Computed values

compound & symmetry & case & functional & remark & result & expt. \\
\hline
NaW$_{2}$P$_{3}$ & #194 & - & PBE & - & formation energy from the elements -0.42 eV per atom & - \\
HfO2: the (−111) surface of monoclinic HfO2 with 4 H added and 1 O removed, structure 858d87 & - & - & r²SCAN & - & energy change from the start -0.81 eV & - \\
WS2, doped with 10^20.7 cm⁻³ Nb, grown at 1100 °C with anion share 0.8 & - & - & r²SCAN & - & log10 hole carrier concentration (cm-3) 20.70; acceptor level above the valence band maximum 0.110 eV; log₁₀ solid solubility (cm⁻³) 20.87; chemical potential excess over saturation -0.133 eV & - \\
Na$_{3}$VO$_{3}$S & #161 & - & r²SCAN & - & volume per atom 15.9 Å³/atom & - \\
Cs8Sb2O9 & C2/m & - & r²SCAN & - & net magnetization 0.00 μ_B/atom & - \\
K$_{2}$LuYO$_{4}$ & #10 & - & LDA & - & volume per atom 14.8 Å³/atom & - \\
ZrIr4PtAl2 & P4/mmm & (112) surface & r²SCAN & - & electron work function 5.02 eV & - \\
Rh$_{2}$CdGe(001) slab & #123 & - & r²SCAN & - & E$_{surf}$ 1.40 J m⁻² & - \\
delta′-NbN & P63/mmc & (10-11) surface & PBE & - & electron work function 3.78 eV & NbN (phase not stated): work function 3.92 eV \\
Hg$_{3}$Te$_{2}$IBr & #12 & - & HSE06 & - & calculated band-gap energy 2.06 eV & - \\
InHf$_{2}$Te$_{4}$ & #160 & - & r²SCAN+rVV10 & - & net magnetization 0.03 μ_B/atom & - \\
RbIO$_{3}$ & #217 & - & r²SCAN, with polar phonons by Feynman's polaron & - & Fröhlich polaron mass for electrons 1.281 m_e; large-polaron mass m$_{pol}$ (holes) 0.900 m_e & - \\
CsScRh$_{5}$As$_{2}$ & #123 & - & PBE & - & net magnetization 0.00 μ_B/atom & - \\
La2GeI2 & R-3m & - & rev-vdW-DF2 & - & net magnetization 0.00 μ_B/atom & - \\
CsK$_{2}$BN$_{2}$(100) slab & #139 & - & r²SCAN+rVV10 & - & E$_{surf}$ 0.50 J m⁻² & - \\
GaAs with 50% GaSb, doped with 10^19.5 cm⁻³ Zn, grown at 550 °C with anion share 0.3 & - & - & r²SCAN & an upper limit & log₁₀(compensating charge density/cm⁻³) 12 & - \\